First-principles data

When interstitial Mg in wurtzite GaN [P63mc] (charge +2, no free-carrier scattering, averaged over directions) is calculated with r²SCAN + T-matrix and Boltzmann transport (remark: this method missed its lab check on dopants that give free carriers; the defect's scattering is probably a little low), the concentration of defects at which the phonon thermal conductivity at 300 K falls by 10% is 5.5e+18 cm^-3 and the concentration of defects at which the phonon thermal conductivity at 300 K falls by 50% is 1e+20 cm^-3.
When the B$_\text{Mg}$ defect in rocksalt MgO (-1 charge state, B displaced from the lattice site on relaxation, without phonon–carrier scattering) is calculated with r²SCAN + T-matrix and Boltzmann transport (remark: this method missed its lab check on dopants that give free carriers; the defect's scattering is probably a little low), the concentration of defects at which the phonon thermal conductivity at 300 K falls by 10% is 1.8e+19 cm^-3 and the concentration of defects at which the phonon thermal conductivity at 300 K falls by 50% is 2.6e+20 cm^-3.
We ran HSE06 (partly with r²SCAN force constants) + T-matrix and Boltzmann transport on the Ge$_\text{As}$ defect in zincblende AlAs (q = -1, without phonon-carrier scattering) (remark: the same calculation in r2SCAN missed its lab check on dopants that give free carriers; the defect's scattering is probably a little low; the change in the bonds probably reaches beyond the atoms calculated) and found that its concentration of defects at which the phonon thermal conductivity at 300 K falls by 10% is 4.7e+19 cm^-3 and its concentration of defects at which the phonon thermal conductivity at 300 K falls by 50% is 8.6e+20 cm^-3.
When the C$_\text{P}$ defect in zincblende GaP [F-43m, #216] (q = -1, without phonon-carrier scattering) is calculated with r²SCAN + T-matrix and Boltzmann transport (remark: this method missed its lab check on dopants that give free carriers; the defect's scattering is probably a little low), the concentration of defects at which the phonon thermal conductivity at 300 K falls by 10% is 3.2e+19 cm^-3 and the concentration of defects at which the phonon thermal conductivity at 300 K falls by 50% is 4.7e+20 cm^-3.
When the As$_\text{Al}$ defect in AlSb [F-43m, #216] (charge state q = 0) is calculated with PBEsol (partly with r²SCAN force constants) + T-matrix and Boltzmann transport (remark: the same calculation in r2SCAN missed its lab check; from a small supercell, whose images affect the defect strongly), the concentration of defects at which the phonon thermal conductivity at 300 K falls by 10% is 3.1e+18 cm^-3 and the concentration of defects at which the phonon thermal conductivity at 300 K falls by 50% is 6e+19 cm^-3.
We ran PBEsol (partly with r²SCAN force constants) + T-matrix and Boltzmann transport on the Rh$_\text{Si}$ defect in diamond cubic Si (q = +1, without phonon-carrier scattering) (remark: the same calculation in r2SCAN missed its lab check on dopants that give free carriers; from a small supercell, whose images affect the defect strongly) and found that its concentration of defects at which the phonon thermal conductivity at 300 K falls by 10% is 4e+18 cm^-3 and its concentration of defects at which the phonon thermal conductivity at 300 K falls by 50% is 9.3e+19 cm^-3.
When the H$_\text{Ge}$ defect in Ge-I (charge state -3, H relaxed off-center, resembling an interstitial–vacancy pair, free-carrier scattering neglected) is calculated with r²SCAN + T-matrix and Boltzmann transport (remark: this method missed its lab check on dopants that give free carriers; rough, as its electronic state depends on the k-points; rough, as an atom is too loosely held to be harmonic; sensitive to a small gap between the defect's levels), the concentration of defects at which the phonon thermal conductivity at 300 K falls by 10% is 2.8e+18 cm^-3 and the concentration of defects at which the phonon thermal conductivity at 300 K falls by 50% is 4.3e+19 cm^-3.
We ran PBEsol (partly with r²SCAN force constants) + T-matrix and Boltzmann transport on the Ru$_\text{C}$ defect in zincblende SiC (charge state q = 0) (remark: the same calculation in r2SCAN missed its lab check; may not be converged in the phonon mesh; from a small supercell, whose images affect the defect strongly) and found that its concentration of defects at which the phonon thermal conductivity at 300 K falls by 10% is 3.5e+18 cm^-3 and its concentration of defects at which the phonon thermal conductivity at 300 K falls by 50% is 5.2e+19 cm^-3.